Calculated properties

Bi2Os2Ti3 [#139] was studied in r2SCAN, where its mean atomic volume equals 20 Å³ per atom.